formula, symmetry, functional, result
La3Au3Zn8, No. 71, r2SCAN meta-GGA, heat of formation -0.49 eV/atom
LaMg2Co, No. 63, r2SCAN meta-GGA, mean Co spin moment together with the spin it induces in its surroundings 1.28 μ_B
Sr3PoO6, No. 14, r2SCAN meta-GGA, heat of formation -2.33 eV/atom
Hf2TaIn, P4/mmm, r2SCAN meta-GGA, ρλ along the worst axis 21.7 ×10⁻¹⁶ Ω m²
Mg4PtAu2, R-3m, r2SCAN meta-GGA, average volume of magnesium atoms by Bader partitioning 6.2 Å^3; average volume of platinum atoms by Bader partitioning 28.7 Å^3; average volume of gold atoms by Bader partitioning 37.9 Å^3
La3Pd3Al8, No. 12, r2SCAN meta-GGA, rigidity modulus 43.5 GPa; Young's modulus of elasticity 112 GPa; Poisson's ratio 0.29; density ρ 5.66 g/cm³; bulk modulus B 89.0 GPa; universal anisotropy index A^U 0.90
BaOsF6, No. 148, r2SCAN meta-GGA, mean Os spin moment together with the spin it induces in its surroundings 2 μ_B
Ca3Cm2Sb3O14, No. 2, r2SCAN meta-GGA, atomic volume 13.2 A^3/atom
ZrMn2BC, No. 63, r2SCAN meta-GGA, heat of formation -0.47 eV/atom
BaMg6Au4, No. 187, r2SCAN meta-GGA, interband ε2 at 0.5 eV 117; interband ε2 at 0.75 eV 71; interband ε2 at 1 eV 47; interband ε2 at 1.25 eV 28; interband ε2 at 1.5 eV 20; interband ε2 at 2 eV 17
FrMo2O6, Fd-3m, HSE06 hybrid DFT, maximum absolute local magnetic moment on Mo (atomic-sphere integration) 0.28 μ_B
Mn5GaSe8, No. 216, r2SCAN meta-GGA, net spin moment 0.86 Bohr magnetons per atom
Li2CoGaF8, No. 65, r2SCAN+U, average volume of lithium atoms by Bader partitioning 2.9 Å^3; average volume of cobalt atoms by Bader partitioning 7.5 Å^3; average volume of gallium atoms by Bader partitioning 6.6 Å^3; average volume of fluorine atoms by Bader partitioning 13.2 Å^3
BaCaPt8B2, No. 191, r2SCAN meta-GGA, N_5d(EF) of Ba in states/(eV·Ba atom) 0.11; N_3d(EF) of Ca in states/(eV·Ca atom) 0.060; N_5d(EF) of Pt in states/(eV·Pt atom) 0.50; N_2p(EF) of B in states/(eV·B atom) 0.16
NiC4N6, No. 136, r2SCAN meta-GGA, net spin moment 0.18 Bohr magnetons per atom
La5Sn2O12, No. 12, r2SCAN meta-GGA, total spin magnetic moment with spin-orbit coupling 0.98 μB per formula unit
AgAuAl2Te4, I-4, r2SCAN+rVV10, 4d orbital population per Ag atom (occupied states) 9.9; normalized first moment of the occupied Ag 4d projected density of states about the VBM -3.96 eV; 5d orbital population per Au atom (occupied states) 9.8; normalized first moment of the occupied Au 5d projected density of states about the VBM -3.57 eV; 3p orbital population per Al atom (occupied states) 1.8; 5s orbital population per Te atom (occupied states) 1.7
Ta6MnIn, No. 200, r2SCAN meta-GGA, N_5d(EF) of Ta in states/(eV·Ta atom) 0.65; N_3d(EF) of Mn in states/(eV·Mn atom) 0.31; N_5s(EF) of In in states/(eV·In atom) 0.023; N_5p(EF) of In in states/(eV·In atom) 0.12
FePdPtAg, No. 99, r2SCAN meta-GGA, reflectance trough wavelength 560 nm; dip reflectance 56 %
LaRh4Zn8, No. 139, r2SCAN meta-GGA, stiffness coefficient c11 236 GPa; stiffness coefficient c12 57.3 GPa; stiffness coefficient c13 84.2 GPa; stiffness coefficient c33 226 GPa; stiffness coefficient c44 56.3 GPa; stiffness coefficient c66 15.6 GPa
MgWNi6, No. 123, r2SCAN meta-GGA, heat of formation -0.10 eV/atom
La8CuZn2, No. 12, r2SCAN meta-GGA, N_5d(EF) of La in states/(eV·La atom) 0.98; N_4f(EF) of La in states/(eV·La atom) 0.12; N_3d(EF) of Cu in states/(eV·Cu atom) 0.095; N_3d(EF) of Zn in states/(eV·Zn atom) 0.018
CaMg8, No. 139, r2SCAN meta-GGA, colour parameter L* 94; CIELAB a* 0.00; b* 1; C* (CIELAB color) 1
Li3Sc2NpS6, C2/m, r2SCAN meta-GGA, effective mass of electrons 0.66 m0
BaAg2InTe4, No. 121, r2SCAN+rVV10, 5p orbital population per In atom (occupied states) 1.8; 5s orbital population per Te atom (occupied states) 1.8; barycentre of the filled part of the Te 5s band referenced to the Fermi energy -10.85 eV; 5p orbital population per Te atom (occupied states) 4.7; barycentre of the filled part of the Te 5p band referenced to the Fermi energy -2.26 eV
SrPt2Al5, No. 71, r2SCAN meta-GGA, N_4d(EF) of Sr in states/(eV·Sr atom) 0.24; N_5d(EF) of Pt in states/(eV·Pt atom) 0.16; N_3p(EF) of Al in states/(eV·Al atom) 0.26
Rb2Pb3O6, C2/m, r2SCAN meta-GGA, average Rb Bader charge 0.86 e; average Pb Bader charge 1.78 e; average O Bader charge -1.18 e
V2MnRu5, No. 139, r2SCAN meta-GGA, calculated bandgap energy 0.00 eV
Y3Pd2Pt, No. 11, r2SCAN meta-GGA, unscreened Drude plasma energy 3.41 eV; smallest principal value of unscreened ħω_p 2.77 eV; energy of the lowest plasmon mode 11.54 eV; plasmonic figure of merit −ε′/ε″ at 633 nm 0.10; absorptance averaged over the solar spectrum in the opaque limit 44 %; luminous transmittance T_lum for a 10 nm thin film 33 %
MnTi2NbO8, No. 65, r2SCAN+U, effective mass of electrons 12.00 m0
Sr2Cu4AsP3, P-4m2, r2SCAN meta-GGA, distance between the nearest copper and phosphorus atoms 2.36 Å; distance between the nearest copper and arsenic atoms 2.45 Å; distance between the nearest strontium and phosphorus atoms 3.17 Å
LaB2O4F, Pbca, HSE06 hybrid DFT, calculated lowest direct bandgap 7.65 eV; calculated Eg^SOC 7.62 eV